Calculated properties

At the DFT-PBE level, LiCaSb (Pnma) shows a calculated E_g of 0.67 eV. At the r2SCAN+rVV10 level, indium(I) chloride (Pnma) shows a calculated E_g of 1.39 eV.